Computed values

CuPt-ordered Ga2AsSb in R3m, (11-20) surface, 6.2 Å film
functional: revPBE
remark: doubtful: it includes the strain energy of another functional's geometry
surface energy: 0.4 J/m2

Au1 Cu3 Pd2 Sn6 in R3
functional: PBEsol
volume: 19 Å³/atom

Mo1 Si8 Ti1 W2 in P1̄
functional: PBE
volume: 14 Å³/atom

Ge3Sn2SiN8 in Pm
functional: PW91
remark: doubtful
hole mass (harmonic mean over directions): 2.979 m_e

alpha-quartz SiO₂(101̄0) surface in P3₁21, 10.0 Å film
functional: PBE
ionization energy: 7.8 eV
experimental value: SiO2 (amorphous): ionisation energy = 9.4 eV

thortveitite-type Mg2As2O7 in C2/m, (110) surface, 15.5 Å film
functional: PBE
ionization energy: 7.6 eV

Pb6S5Se in P-3m1
functional: MACE-MPA-0 (machine-learned potential)
elastic constant C44: 35.50 GPa
Poisson's ratio (Hill average): 0.286
longitudinal speed of sound in a polycrystal: 3.312 km/s
transverse speed of sound in a polycrystal: 1.813 km/s
elastic Debye temperature: 198.8 K

La2 S2 Se2 Sr1 in Cc, P at the S position (P_S) (site 1 of 2), 12.5% P
functional: PBE+D3(BJ)
calculated gap between filled and empty levels: 0.000 eV

NbSe2 in P63/mmc, sheet, 3 layers
functional: PBE+D3(BJ)
mean distance to the nearest neighbour: 2.594 Å
height between the outermost atoms: 16.03 Å
mean spacing of the layers: 6.328 Å

Cd1 Te1(110) surface, 13.8 Å film
functional: HSE06@PBE
electron affinity: 3.7 eV
experimental value: Cd1 Te1 (cubic, F-43m): electron affinity = 4.4 eV

In2TeS in Pmn21, (100) surface, 6.3 Å film
functional: HSE06
remark: doubtful: the step to a band edge, which was taken from another method's bands, may not hold here
calculated smallest direct gap: 0.803 eV

Al2 Ga1 P3(112̄0) surface in P3m1, 3.9 Å film
functional: PBEsol
surface energy: 0.8 J/m2

ScInN2 in P4/mmm
functional: PBE
lattice constant a: 3.249 Å
lattice constant c: 4.653 Å
density: 6.349 g/cm³
mean distance to the nearest neighbour: 2.297 Å
shortest distance between two atoms: 2.297 Å

ordered WS₁.₅Se₀.₅ in P3m1, neutral interstitial H (Hᵢ), 24-atom cell, from the pure elements
functional: LDA
remark: doubtful: it includes the strain energy of another functional's geometry
defect formation energy: 0.9 eV

Al2 Ge2 La1 in P3̄m1
functional: optB86b-vdW
density of states within about 0.4 eV of the Fermi level: 0.370 states/eV per atom

As2 Se3, neutral vacant Se site (Va_Se) (site 1 of 2) in a sheet, 30-atom cell
functional: HSEsol
ionization energy: 5.8 eV

GaAlAs2 in Cm, neutral Ga vacancy (site 2 of 3), 36-atom cell
functional: r2SCAN
net spin moment of the cell: 1.07 μB
largest spin moment on one atom: 0.194 μB

ordered PtGe₀.₅Si₀.₅ in Pm
functional: PET-OMat-S (machine-learned potential)
energy of formation: -0.6 eV/atom

trirutile-type Li₂TiF₆(001) surface, 4.5 Å film
functional: PBEsol
ionization energy: 8.4 eV

Pd4 S1(100) surface in P4̄2₁c, 7.6 Å film
functional: LDA
surface energy: 1.8 J/m2

Sr2GaVO6 in Fm-3m, Cl substituting for O, 1 in 24
functional: PBE
mean distance from the doped site to its 2 nearest neighbours: 2.643 Å
change in volume per atom: 12.71 %

Bi2 Te3 in R3̄m
functional: PBE+D3(BJ)
energy of formation: -0.2 eV/atom
experimental value: formation enthalpy = -78.24 kJ/mol (298 K)

Ge1 Sb2 Te4 in R3̄m
functional: PBEsol
volume: 29 Å³/atom

As5 In6 Sb1 in Pm, Si at the As position (Si_As) (site 4 of 5), 1 in 10
functional: PBE
remark: doubtful: it includes the strain energy of another functional's geometry
substitution energy: 1.5 eV